bare h-La2O3(0001), O atom (bonded to H and C, and to La of the surface; donating an H bond to O) of intact adsorbed MeOH, surface concentration Γ = 0.83 nm⁻²
functional: PBEsol ΔSCF on r2SCAN+rVV10 geometries
remark: its lab check passed, but had no case like this; the substrate's O line converged slowly; at best metastable, as a reacted form is lower; a little less sure, as it converged slowly
O 1s BE shift from the substrate signal: 3.67 eV

non-crystalline In–Ga–Zn oxide with [In]:[Ga]:[Zn] = 1:1:4, O atom (neighbours Ga at 1.82 Å (which has 4 O), Zn at 1.98 Å (4 O), Zn at 1.99 Å (4 O); 2.93 Å from the defect) at an O vacancy with one H 3.8 Å away (charge -1; as H on metal; the missing O was bonded to 1 In, 1 Ga and 2 Zn; the metals nearest to the vacant site are Zn at 1.6 Å, In at 1.6 Å, Zn at 2.1 Å, Zn at 2.4 Å and Ga at 2.9 Å)
functional: LAK ΔSCF on r2SCAN geometries
remark: not checked against measurements; a learned potential made the glass; it may ionize in a larger cell; metals trap two of the electrons, and in HSE06 such forms are almost never as stable as charge +1; without the cell's charged background, about 0.2 eV higher per unit of positive charge
O 1s core-level binding energy shift relative to the O average in the defect-free film: 0.21 eV

non-crystalline In–Ga–Zn oxide with [In]:[Ga]:[Zn] = 2:1:1, O atom (of those within 4 Å) whose 1s level changes most at an O vacancy (charge 0)
functional: HSE06 ΔSCF on r2SCAN geometries
remark: not checked against measurements; a learned potential made the glass; some sites may ionize in a larger cell; some sites include a lasting rearrangement of the glass
ΔE_B(O 1s) relative to the O average in the defect-free film (mean of the 3 sites coordinated to 3 In): -0.32 eV
ΔE_B(O 1s) averaged over the 3 sites with a first coordination shell of 3 In and 1 Zn, measured from the mean O value in the film without defects: -0.12 eV
ΔE_B(O 1s) relative to the O average in the defect-free film (mean of the 3 sites coordinated to 4 In): 0.09 eV
ΔE_B(O 1s) relative to the O average in the defect-free film (mean of the 3 sites coordinated to 1 In, 1 Ga and 2 Zn): 0.12 eV

amorphous Ga-Zn oxide (Ga:Zn = 2:1), O atom (neighbours Ga at 1.89 Å (which has 5 O), Zn at 1.91 Å (4 O), Ga at 1.92 Å (5 O); 3.2 Å from the defect) at interstitial H (charge -1; as H on metal; nearest metals Ga at 1.6 Å, Zn at 1.8 Å, Ga at 3.0 Å, Ga at 3.1 Å and Ga at 3.2 Å)
functional: LAK ΔSCF on r2SCAN geometries
remark: not checked against measurements; a learned potential made the glass; usually not the lowest form at this charge; includes a lasting rearrangement of the glass; without the cell's charged background, about 0.2 eV higher per unit of positive charge
O 1s core-level binding energy shift relative to the O average in the defect-free film: -0.64 eV

non-crystalline Al2O3 layer over a non-crystalline InGaZn4O7 underlayer, O atom (bonded to 1 Al at 1.80 Å, 1 Ga at 1.90 Å and 2 Zn at 2.01 to 2.19 Å; 2.6 Å from the defect's centre; 0.4 Å into the amorphous Al2O3 from the interface) at an O vacancy with added N (charge +2; spin moment 1 μB; 0.6 Å into the amorphous InGaZn4O7 from the interface) in a stack
functional: r2SCAN ΔSCF on HSE06 geometries
remark: atoms' shifts narrowly missed their lab check; one small model of the interface; the mean of any spin-split line; includes a wider rearrangement of the stack
O 1s binding energy shift with respect to the same atom without the defect: 0.15 eV

non-crystalline In–Ga–Zn oxide with [In]:[Ga]:[Zn] = 10:1:1, O atom (neighbours Ga at 1.88 Å (which has 4 O), In at 2.17 Å (5 O), Zn at 2.25 Å (4 O), In at 2.33 Å (6 O); 2.38 Å from the defect) at an O vacancy holding one H (charge +1; as H on metal; the missing O was bonded to 2 Ga and 1 Zn; nearest metals Ga at 1.8 Å, Zn at 1.9 Å, Ga at 2.8 Å, Ga at 3.2 Å and In at 3.5 Å)
functional: HSE06 ΔSCF on r2SCAN geometries
remark: not checked against measurements; a learned potential made the glass; without the cell's charged background, about 0.2 eV higher per unit of positive charge
O 1s core-level binding energy shift relative to the O average in the defect-free film: 0.61 eV

0.25 ML O(fcc)/Ir(111)-(2×2), O atom (in CO; bonded to C; one of 2 alike) of reacted Cr(CO)6 (split into C4CrO4 (on Ir), CO2 (with O from the slab, with no bond to the surface) and CO (on Ir)), surface concentration Γ = 0.98 nm⁻²
functional: r2SCAN ΔSCF on r2SCAN+rVV10 geometries
remark: not checked against measurements; other products may be lower
ΔBE(O 1s) vs. O bonded to C in Cr(CO)6(g) (adsorbate-free surface work function Φ added): -2.29 eV
O 1s BE shift, initial-state part (adsorbate-free surface WF added, reference: O bonded to C in gas-phase Cr(CO)6): 0.04 eV
O 1s BE shift due to final-state effects, referenced to O bound to C in Cr(CO)6 vapor (WF of the adsorbate-free surface added to the BE): -2.33 eV

a-In-Ga-O (cation ratio In:Ga = 1:5), O atom (of a hydroxyl; neighbours Ga at 2.00 Å (which has 5 O), In at 2.23 Å (6 O), Ga at 2.26 Å (6 O); H at 0.981 Å; 0.98 Å from the defect) at interstitial H (charge +1; as a hydroxyl; nearest metals Ga at 2.4 Å, Ga at 2.6 Å, Ga at 2.7 Å, In at 2.8 Å and In at 2.9 Å)
functional: r2SCAN ΔSCF
remark: a learned potential made the glass; without the cell's charged background, about 0.2 eV higher per unit of positive charge
O 1s core-level binding energy shift relative to the O average in the defect-free film: 1.16 eV

amorphous Hf0.5Zr0.5O2 on amorphous SiO2, O atom (bonded to 2 Zr at 2.04 to 2.12 Å and 1 Hf at 2.21 Å; 3.5 Å from the defect's centre; 1.3 Å into the amorphous Hf0.5Zr0.5O2 from the interface) at an O vacancy (charge +2; 2.7 Å into the amorphous Hf0.5Zr0.5O2 from the interface) in a stack
functional: PBEsol ΔSCF on HSE06 geometries
remark: atoms' shifts narrowly missed their lab check; one small model of the interface; includes a wider rearrangement of the stack; atoms move off their sites
core-level shift (CLS) of O 1s from its mean binding energy inside the pristine (defect-free) amorphous Hf0.5Zr0.5O2: 0.73 eV
O 1s initial-state shift with respect to the average binding energy in the interior of the amorphous Hf0.5Zr0.5O2 without the defect: 0.67 eV
core-hole screening part of the oxygen 1s XPS peak shift from the mean position inside the defect-free amorphous Hf0.5Zr0.5O2 layer: 0.06 eV

non-crystalline In–Ga–Zn oxide with [In]:[Ga]:[Zn] = 2:1:3, O atom (of a hydroxyl; neighbours Zn at 2.06 Å (which has 4 O), Zn at 2.07 Å (4 O), In at 2.27 Å (5 O); H at 0.967 Å; 0.97 Å from the defect) at an O vacancy holding two H (charge +2; as one H on metal and a hydroxyl; the missing O was bonded to 3 In and 1 Zn; nearest metals In at 2.1 Å, In at 2.1 Å, Zn at 2.5 Å, In at 2.6 Å and Zn at 3.2 Å)
functional: LAK ΔSCF on r2SCAN geometries
remark: a learned potential made the glass; without the cell's charged background, about 0.2 eV higher per unit of positive charge
O 1s core-level binding energy shift relative to the O average in the defect-free film: 2.05 eV

non-crystalline In–Ga–Zn oxide with [In]:[Ga]:[Zn] = 2:3:1, O atom (neighbours Ga at 1.86 Å (which has 4 O), In at 2.12 Å (6 O), In at 2.30 Å (6 O), Zn at 2.39 Å (5 O)), pristine structure from quench run 4
functional: LAK ΔSCF on r2SCAN geometries
remark: not checked against measurements; a learned potential made the glass
O 1s core-level binding energy shift relative to the O average in the defect-free film: -0.62 eV

amorphous SiO2 on amorphous InGaZnO4, O atom (bonded to 1 Si at 1.63 Å and 2 In at 2.19 to 2.44 Å; 3.4 Å from the defect's centre; 1.8 Å into the amorphous InGaZnO4 from the interface) at an O vacancy with added N (charge -1; 1.3 Å into the amorphous InGaZnO4 from the interface) in a stack
functional: r2SCAN ΔSCF on HSE06 geometries
remark: atoms' shifts narrowly missed their lab check; one small model of the interface
O 1s binding energy shift with respect to the same atom without the defect: -0.55 eV

amorphous In-Ga-Zn oxide (In:Ga:Zn = 3:1:1), O atom (neighbours In at 2.09 Å (which has 4 O), In at 2.10 Å (5 O), Ga at 2.10 Å (5 O), In at 2.15 Å (6 O); 2.67 Å from the defect) at an O vacancy with one H 2.2 Å away (charge -1; as H on metal; the missing O was bonded to 4 In; the metals nearest to the vacant site are In at 1.8 Å, In at 2.0 Å, In at 2.4 Å, In at 2.6 Å and In at 3.7 Å)
functional: HSE06 ΔSCF on r2SCAN geometries
remark: not checked against measurements; a learned potential made the glass; it may ionize in a larger cell; metals trap two of the electrons, and in HSE06 such forms are almost never as stable as charge +1; without the cell's charged background, about 0.2 eV higher per unit of positive charge
O 1s core-level binding energy shift relative to the O average in the defect-free film: -0.23 eV

amorphous In-Ga-Zn oxide (In:Ga:Zn = 1:4:1), O atom (neighbours Ga at 1.91 Å (which has 5 O), Zn at 2.12 Å (4 O), In at 2.12 Å (5 O), In at 2.37 Å (6 O); 2.41 Å from the defect) at an O vacancy (charge +2; the missing O was bonded to 2 Ga and 1 Zn; nearest metals Ga at 1.9 Å, Zn at 2.1 Å, Ga at 2.6 Å, Ga at 3.4 Å and Ga at 3.4 Å)
functional: HSE06 ΔSCF on r2SCAN geometries
remark: not checked against measurements; a learned potential made the glass; includes a lasting rearrangement of the glass; without the cell's charged background, about 0.2 eV higher per unit of positive charge
O 1s core-level binding energy shift relative to the O average in the defect-free film: -0.10 eV

α-cristobalite SiO2(101) surface with 4.9 single silanol groups per nm², O atom (in C8H24GeO2SbSi2; bonded to C and Ge; accepting an H bond from O; one of 2 alike) of the adsorbed product of the step O-Ge(OMe)3* + Sb(SiMe3)3 → O-Ge(OMe)2(Sb(SiMe3)2)* + SiMe3(OMe) (earlier: Ge(OMe)4 binds at O-H and loses OMe as MeOH), surface concentration Γ = 0.61 nm⁻²
functional: PBEsol ΔSCF on r2SCAN+rVV10 geometries
remark: not checked against measurements; the product may have lower forms; less sure, as electrons probably drifted into a level that the hole pulls down
core-level O 1s binding-energy shift (relative to O bonded to C and Ge in gaseous Ge(OMe)4): -0.23 eV

monoclinic ZrO2 (space group P21/c), Hf on Zr's site next to Mg on Zr's site, charge -2, atom: O with 2 Zr at 2.10 to 2.23 Å, 1 Hf at 2.17 Å and 1 Mg at 2.26 Å, 2.2 Å from the defect
functional: PBEsol ΔSCF on r2SCAN geometries
remark: such values missed their lab check
O 1s XPS chemical shift vs. the equivalent site in the defect-free crystal: -0.71 eV
O 1s BE shift referenced to the mean over O sites in the pristine host: -0.49 eV

a-In-Zn-O (cation ratio In:Zn = 1:1), O atom (neighbours Zn at 1.99 Å (which has 4 O), Zn at 2.01 Å (3 O), In at 2.10 Å (4 O), Zn at 2.32 Å (4 O); 2.94 Å from the defect) at interstitial H (charge -1; as H on metal; nearest metals Zn at 1.6 Å, In at 2.0 Å, In at 2.7 Å, Zn at 2.7 Å and Zn at 2.8 Å)
functional: LAK ΔSCF on r2SCAN geometries
remark: not checked against measurements; a learned potential made the glass; usually not the lowest form at this charge; includes a lasting rearrangement of the glass; without the cell's charged background, about 0.2 eV higher per unit of positive charge
O 1s core-level binding energy shift relative to the O average in the defect-free film: 0.17 eV

α-Al2O3, Hf-La pair (Hf_Al–La_Al), charge +1, atom: O with 2 Al at 1.86 to 1.87 Å, 1 Hf at 2.07 Å and 1 La at 2.55 Å, 2.1 Å from the defect
functional: PBEsol ΔSCF on r2SCAN geometries
remark: such values missed their lab check
O 1s core-level shift relative to the perfect crystal: 0.00 eV

amorphous Ga2O3, O atom (of those within 4 Å) whose 1s level changes most at an O vacancy (charge +2)
functional: LAK ΔSCF on r2SCAN geometries
remark: not checked against measurements; a learned potential made the glass; without the cell's charged background, about 0.2 eV higher per unit of positive charge; some sites aren't minima in HSE06; some sites include a lasting rearrangement of the glass
mean O 1s core-level binding-energy shift over 39 sites (relative to the O mean in the defect-free film): 0.35 eV
O 1s core-level binding energy shift relative to the O average in the defect-free film (minimum over 39 sites): -1.13 eV
ΔBE(O 1s) relative to the O mean in the defect-free film (max of 39 sites): 1.15 eV
ΔE_B(O 1s) relative to the O average in the defect-free film (mean of the 34 sites coordinated to 3 Ga): 0.43 eV
ΔE_B(O 1s) relative to the O average in the defect-free film (mean of the 3 sites coordinated to 4 Ga): 0.35 eV

amorphous Al2O3 between W(110) electrodes with 6.2 more O per nm², O atom (bonded to 3 Al at 1.70 to 1.86 Å; 2.7 Å from the defect's centre; 3.3 Å into the amorphous Al2O3 from the electrode's outer plane) at interstitial O (1.4 Å outside the electrode's outer plane) in a stack
functional: PBEsol ΔSCF on r2SCAN geometries
remark: atoms' shifts narrowly missed their lab check; one small model of the interface; the stack has a lower, rebuilt form; the shift's zero is unsure by a few tenths of an eV
O 1s binding energy shift with respect to the average in defect-free amorphous Al2O3 at 3–5.5 Å from the metal: -0.33 eV
initial-state contribution to the O 1s core-level shift relative to the average line 3 to 5.5 Å from the metal in defect-free amorphous Al2O3: -0.42 eV
final-state relaxation contribution to the O 1s BE shift relative to the average for atoms 3 to 5.5 Å from the metal in pristine amorphous Al2O3: 0.09 eV

a-Ga-Zn-O (cation ratio Ga:Zn = 5:1), O atom (neighbours Ga at 1.89 Å (which has 4 O), Ga at 1.92 Å (5 O), Zn at 1.92 Å (4 O); H at 2.25 Å; 2.25 Å from the defect) at interstitial H (charge -1; as H on metal; nearest metals Ga at 1.6 Å, Ga at 1.7 Å, Ga at 2.8 Å, Ga at 3.0 Å and Ga at 3.1 Å)
functional: r2SCAN ΔSCF
remark: not checked against measurements; a learned potential made the glass; usually not the lowest form at this charge; without the cell's charged background, about 0.2 eV higher per unit of positive charge
O 1s core-level binding energy shift relative to the O average in the defect-free film: -0.93 eV

amorphous HfO2 on amorphous In3GaZn2O8, O atom (bonded to 3 Hf at 2.12 to 2.34 Å; 3.5 Å from the defect's centre; 2.1 Å into the amorphous HfO2 from the interface) at an O vacancy (charge +2; 4.4 Å into the amorphous HfO2 from the interface) in a stack
functional: PBEsol ΔSCF on HSE06 geometries
remark: atoms' shifts narrowly missed their lab check; one small model of the interface; includes a wider rearrangement of the stack; atoms move off their sites; the defect has rebonded away from its first site
core-level shift (CLS) of O 1s from its mean binding energy inside the pristine (defect-free) amorphous HfO2: 0.26 eV
O 1s initial-state shift with respect to the average binding energy in the interior of the amorphous HfO2 without the defect: 0.51 eV
core-hole screening part of the oxygen 1s XPS peak shift from the mean position inside the defect-free amorphous HfO2 layer: -0.25 eV

a-In-Ga-O (cation ratio In:Ga = 2:1), O atom (of a hydroxyl; neighbours Ga at 1.93 Å (which has 5 O), In at 2.21 Å (6 O), Ga at 2.34 Å (5 O); H at 0.983 Å; 0.98 Å from the defect) at interstitial H (charge +1; as a hydroxyl; nearest metals Ga at 2.4 Å, In at 2.6 Å, Ga at 2.8 Å, Ga at 2.9 Å and In at 3.0 Å)
functional: LAK ΔSCF on r2SCAN geometries
remark: a learned potential made the glass; without the cell's charged background, about 0.2 eV higher per unit of positive charge
O 1s core-level binding energy shift relative to the O average in the defect-free film: 1.56 eV

TiN(001)–amorphous HfO2–TiN(001) junction, O atom (bonded to 3 Hf at 2.04 to 2.28 Å; 3.4 Å from the defect's centre; 5.2 Å into the amorphous HfO2 from the electrode's outer plane) at N on O's site (2.4 Å into the amorphous HfO2 from the electrode's outer plane) in a stack
functional: r2SCAN ΔSCF
remark: atoms' shifts narrowly missed their lab check; one small model of the interface; the stack has a lower, rebuilt form; includes a wider rearrangement of the stack
O 1s binding energy shift with respect to the same atom without the defect: 0.52 eV